Calculated properties

Cd3(BO3)2 (P-1) | DFT-r2SCAN | single-crystal elastic constant C24: -2.1 GPa | single-crystal elastic constant C25: -4.3 GPa | single-crystal elastic constant C26: -6.0 GPa | single-crystal elastic constant C34: -4.4 GPa | single-crystal elastic constant C35: -7.1 GPa | single-crystal elastic constant C36: -8.2 GPa